Computed values

## LaCu2Si2 [I4/mmm]
r2SCAN meta-GGA results
computed band gap: 0.00 eV
expt.: band gap 0 eV (ThCr2Si2 type, a metal, no gap)

## Ba₅As₂O₂ [#46]
HSE06 hybrid DFT results
computed band gap: 1.74 eV

## Hg₂SiO₄ [#70]
HSE06 hybrid DFT results
computed band gap: 2.96 eV

## Hg₇Cd₈OsTe₈Se₈ [#1]
HSE06 hybrid DFT results
computed band gap: 0.11 eV

## Hf₈Zr₇ReO₃₂ [#1]
r2SCAN meta-GGA results
computed band gap: 1.93 eV

## tetragonal PbTiO₃
G0W0 with spin-orbit coupling results
computed band gap: 3.48 eV

## Ba₂RhCu [#194]
vdW-DF-cx results
computed band gap: 0.00 eV

## CuZn₂InS₄ [#31]
r2SCAN meta-GGA results
computed band gap: 1.19 eV

## Ba₄Hf₃S₁₀ [#139]
r2SCAN+rVV10 results
computed band gap: 0.96 eV

## MnSiB [P21/m]
r2SCAN meta-GGA results
computed band gap: 0.00 eV

## ordered Sr₀.₅Ca₀.₅O₂ [#12]
HSE06 hybrid DFT results
computed band gap: 4.90 eV

## Mg7Zn56SnO64 [Cm]
HSE06 hybrid DFT results
computed band gap: 0.84 eV

## KNdPdO₃ [#12]
r2SCAN meta-GGA results
remark: 4f levels left out
computed band gap: 0.88 eV

## CaWF₆ [#166]
HSE06 hybrid DFT results
computed band gap: 1.90 eV

## Gd3InO6 [R-3]
HSE06 hybrid DFT results
computed band gap: 4.98 eV

## ordered Mg₀.₅Cd₀.₅Te₀.₅Se₀.₅ [#160]
HSE06+D3 results
computed band gap: 1.92 eV

## Hf₂NiAl₃ [#194]
r2SCAN meta-GGA results
computed band gap: 0.00 eV

## orthorhombic Al₂Mo₃O₁₂
HSE06 hybrid DFT results
computed band gap: 5.43 eV

## triclinic KGdMo₂O₈
HSE06 hybrid DFT results
computed band gap: 4.92 eV

## CdAl₄As₄S [#160]
HSE06 hybrid DFT results
computed band gap: 2.24 eV

## Sm₃WO₇ [#20]
HSE06 hybrid DFT results
remark: 4f levels left out
computed band gap: 1.44 eV

## Ti₂SiN [#194]
HSE06 hybrid DFT results
computed band gap: 0.00 eV

## PNF₂ [#36]
HSE06 hybrid DFT results
computed band gap: 7.68 eV

## CdBe₄Te₅ [#82]
G0W0 with spin-orbit coupling results
computed band gap: 3.05 eV